[LAK on r2SCAN geometries] non-crystalline In-Zn oxide of metal composition In:Zn = 1:3, Zn atom (bonded to 4 O at 1.98 to 2.15 Å), pristine, quenched model 1 (remark: such values missed their lab check; a learned potential made the glass): C_Q (e²qQ/h) of ⁶⁷Zn = 17.2 MHz
[HSE06 on r2SCAN geometries] a-InGaZnO4 obtained at a quenching rate of 270 K ps⁻¹, Zn atom (bonded to 4 O; 3.30 Å from the defect) at an O vacancy holding one H (charge +1; as H on metal; the missing O was bonded to 2 In and 1 Ga; nearest metals Ga at 1.9 Å, In at 2.3 Å, In at 2.6 Å, Zn at 2.8 Å and In at 3.1 Å) (remark: such values missed their lab check; a learned potential made the glass): C_Q (e²qQ/h) of ⁶⁷Zn = 44.2 MHz
[r2SCAN with semicore states] amorphous indium gallium zinc oxide with an atomic ratio of In:Ga:Zn = 5:1:6, Zn atom (bonded to 5 O at 1.94 to 2.33 Å), pristine, quenched model 1 (remark: such values missed their lab check; a learned potential made the glass): C_Q (e²qQ/h) of ⁶⁷Zn = -20.3 MHz
[r2SCAN meta-GGA] amorphous In-Zn oxide (In:Zn = 1:2), Zn atom (bonded to 4 O; 2.47 Å from the defect) at interstitial H (charge +1; as a hydroxyl; nearest metals Zn at 2.5 Å, In at 2.5 Å, In at 2.7 Å, In at 2.7 Å and In at 2.8 Å) (remark: such values missed their lab check; a learned potential made the glass): C_Q (e²qQ/h) of ⁶⁷Zn = -24.6 MHz, η (EFG) = 0.47
[HSE06 on r2SCAN geometries] non-crystalline In-Zn oxide of metal composition In:Zn = 2:1, Zn atom (bonded to 5 O at 1.92 to 2.11 Å), pristine, quenched model 1 (remark: such values missed their lab check; a learned potential made the glass): C_Q (e²qQ/h) of ⁶⁷Zn = -6.1 MHz
[LAK on r2SCAN geometries] amorphous indium gallium zinc oxide with an atomic ratio of In:Ga:Zn = 1:1:2, Zn atom (bonded to 4 O; 3.84 Å from the defect) at interstitial H (charge +1; as a hydroxyl; nearest metals Ga at 2.4 Å, Zn at 2.5 Å, Ga at 3.2 Å, In at 3.3 Å and In at 3.6 Å) (remark: such values missed their lab check; a learned potential made the glass): C_Q (e²qQ/h) of ⁶⁷Zn = -22.8 MHz
[HSE06 on r2SCAN geometries] amorphous indium gallium zinc oxide with an atomic ratio of In:Ga:Zn = 3:2:1, Zn atom (bonded to 5 O at 1.97 to 2.47 Å), pristine, quenched model 2 (remark: such values missed their lab check; a learned potential made the glass): C_Q (e²qQ/h) of ⁶⁷Zn = 14.1 MHz
[LAK on r2SCAN geometries] amorphous indium gallium zinc oxide with an atomic ratio of In:Ga:Zn = 1:3:6, Zn atom (bonded to 4 O; 3.96 Å from the defect) at an O vacancy (charge 0; the missing O was bonded to 1 Ga and 2 Zn; nearest metals Ga at 1.5 Å, Zn at 1.6 Å, Zn at 2.6 Å, Ga at 2.9 Å and Zn at 3.7 Å) (remark: such values missed their lab check; a learned potential made the glass; includes a lasting rearrangement of the glass): C_Q (e²qQ/h) of ⁶⁷Zn = -13.0 MHz
[LAK on r2SCAN geometries] amorphous indium gallium zinc oxide with an atomic ratio of In:Ga:Zn = 4:2:3, Zn atom (bonded to 4 O; 3.77 Å from the defect) at an O vacancy holding one H (charge +1; as H on metal; the missing O was bonded to 1 In, 1 Ga and 1 Zn; nearest metals Ga at 1.9 Å, Zn at 2.3 Å, In at 2.6 Å, Zn at 3.0 Å and In at 3.5 Å) (remark: such values missed their lab check; a learned potential made the glass): C_Q (e²qQ/h) of ⁶⁷Zn = 17.5 MHz
[HSE06 on r2SCAN geometries] amorphous indium gallium zinc oxide with an atomic ratio of In:Ga:Zn = 3:1:2, Zn atom (bonded to 4 O; 3.54 Å from the defect) at an O vacancy (charge 0; the missing O was bonded to 2 In and 2 Zn; nearest metals Zn at 1.7 Å, In at 2.0 Å, Zn at 2.3 Å, In at 2.5 Å and In at 3.2 Å) (remark: such values missed their lab check; a learned potential made the glass; it may ionize in a larger cell): C_Q (e²qQ/h) of ⁶⁷Zn = 21.5 MHz
[r2SCAN meta-GGA] amorphous indium gallium zinc oxide with an atomic ratio of In:Ga:Zn = 2:1:2, Zn atom (bonded to 4 O; 3.66 Å from the defect) at an O vacancy (charge +2; the missing O was bonded to 2 In, 1 Ga and 1 Zn; nearest metals Ga at 2.1 Å, Zn at 2.4 Å, In at 2.4 Å, In at 2.6 Å and Ga at 3.2 Å) (remark: such values missed their lab check; a learned potential made the glass): C_Q (e²qQ/h) of ⁶⁷Zn = -26.4 MHz, η (EFG) = 0.87
[LAK on r2SCAN geometries] amorphous indium gallium zinc oxide with an atomic ratio of In:Ga:Zn = 2:1:1, Zn atom (neighbours O at 1.90, 1.91, 2.05 and 2.31 Å; nearest metal Ga at 3.21 Å; 3.06 Å from the defect) at an O vacancy (charge +2; the missing O was bonded to 3 In and 1 Zn; nearest metals In at 2.1 Å, In at 2.4 Å, Zn at 2.5 Å, In at 2.8 Å and Zn at 3.1 Å) (remark: such values missed their lab check; a learned potential made the glass; includes a lasting rearrangement of the glass): C_Q (e²qQ/h) of ⁶⁷Zn = 33.0 MHz, η (EFG) = 0.77
[HSE06 on r2SCAN geometries] amorphous indium gallium zinc oxide with an atomic ratio of In:Ga:Zn = 1:1:4, Zn atom (bonded to 4 O; 3.73 Å from the defect) (the higher in coupling of 2 such) at an O vacancy holding one H (charge +1; as H on metal; the missing O was bonded to 4 Zn; nearest metals Zn at 2.0 Å, Zn at 2.0 Å, Zn at 2.0 Å, Zn at 3.0 Å and Zn at 3.4 Å) (remark: such values missed their lab check; a learned potential made the glass): C_Q (e²qQ/h) of ⁶⁷Zn = 17.3 MHz
[r2SCAN meta-GGA] amorphous indium gallium zinc oxide with an atomic ratio of In:Ga:Zn = 2:2:1, Zn atom (bonded to 4 O at 1.88 to 2.12 Å), pristine, quenched model 2 (remark: such values missed their lab check; a learned potential made the glass; the sign means little, as η is near 1): C_Q (e²qQ/h) of ⁶⁷Zn = 22.6 MHz, η (EFG) = 0.99
[r2SCAN meta-GGA] non-crystalline Ga-Zn oxide of metal composition Ga:Zn = 1:5, Zn atom (bonded to 4 O; 2.74 Å from the defect) at an O vacancy (charge +2; the missing O was bonded to 1 Ga and 2 Zn; nearest metals Zn at 2.3 Å, Zn at 2.6 Å, Zn at 2.7 Å, Zn at 2.7 Å and Ga at 3.1 Å) (remark: such values missed their lab check; a learned potential made the glass; includes a lasting rearrangement of the glass): C_Q (e²qQ/h) of ⁶⁷Zn = 16.1 MHz, η (EFG) = 0.85
[r2SCAN with semicore states] non-crystalline In-Zn oxide of metal composition In:Zn = 1:1, Zn atom (bonded to 4 O at 1.91 to 2.03 Å), pristine, quenched model 2 (remark: such values missed their lab check; a learned potential made the glass): C_Q (e²qQ/h) of ⁶⁷Zn = -14.1 MHz
[HSE06 on r2SCAN geometries] non-crystalline Ga-Zn oxide of metal composition Ga:Zn = 5:1, Zn atom (bonded to 4 O; 3.25 Å from the defect) at interstitial H (charge -1; as H on metal; nearest metals Ga at 1.6 Å, Ga at 2.1 Å, Ga at 3.0 Å, Ga at 3.1 Å and Zn at 3.3 Å) (remark: such values missed their lab check; a learned potential made the glass; usually not the lowest form at this charge; includes a lasting rearrangement of the glass): C_Q (e²qQ/h) of ⁶⁷Zn = -30.3 MHz
[r2SCAN meta-GGA] amorphous indium gallium zinc oxide with an atomic ratio of In:Ga:Zn = 2:1:3, Zn atom (bonded to 5 O at 1.97 to 2.23 Å), pristine, quenched model 2 (remark: such values missed their lab check; a learned potential made the glass): C_Q (e²qQ/h) of ⁶⁷Zn = 14.3 MHz, η (EFG) = 0.48
[r2SCAN with semicore states] amorphous indium gallium zinc oxide with an atomic ratio of In:Ga:Zn = 4:1:1, Zn atom (bonded to 4 O at 1.94 to 2.03 Å), pristine, quenched model 3 (remark: such values missed their lab check; a learned potential made the glass): C_Q (e²qQ/h) of ⁶⁷Zn = 23.4 MHz
[HSE06 on r2SCAN geometries] non-crystalline Ga-Zn oxide of metal composition Ga:Zn = 1:1, Zn atom (bonded to 4 O; 3.12 Å from the defect) at interstitial H (charge -1; as a hydroxyl; nearest metals Ga at 2.5 Å, Ga at 2.5 Å, Zn at 2.5 Å, Zn at 2.6 Å and Zn at 2.8 Å) (remark: such values missed their lab check; a learned potential made the glass; metals trap two of the electrons, and in HSE06 such forms are almost never as stable as charge +1): C_Q (e²qQ/h) of ⁶⁷Zn = -13.7 MHz
[HSE06 on r2SCAN geometries] amorphous indium gallium zinc oxide with an atomic ratio of In:Ga:Zn = 1:2:1, Zn atom (bonded to 4 O; 3.80 Å from the defect) at an O vacancy (charge 0; the missing O was bonded to 2 Ga and 1 Zn; nearest metals Ga at 1.5 Å, Ga at 1.6 Å, Zn at 2.1 Å, Zn at 3.4 Å and Ga at 3.5 Å) (remark: such values missed their lab check; a learned potential made the glass): C_Q (e²qQ/h) of ⁶⁷Zn = -16.9 MHz